DFT results

Fe9AlGa2 (space group P-3m1) by HSE03 => density of states within about 0.4 eV of the Fermi level 0.504 states/eV per atom, spin polarisation near the Fermi level -47.38 %, largest spin moment on one atom 3.038 μB, energy of mixing from Fe3Ga and Fe3Al in the Pm-3m structure 0.568 meV/atom
MgZn2Te3 (space group Cmc21), neutral Zn-on-Mg antisite, 24-atom cell by HSE06 => mean outward shift of the defect site's first shell of neighbours -0.090 Å, largest shift of a host atom 0.119 Å